BaIrGa3 in Pm-3m, #221
functional: r²SCAN
volume: 22.8 Å³ per atom